SnGe₃C₂ (space group P3m1, no. 156) (+1.6% biaxial strain in (0001), no Poisson relaxation) was studied in HSE06, where its calculated band gap equals 0.00 eV.

CrIrTe (space group Cmcm, no. 63) (shear strain of +2.4% between the [010] and [001] directions) was studied in r2SCAN+rVV10, where its calculated band gap equals 0.00 eV.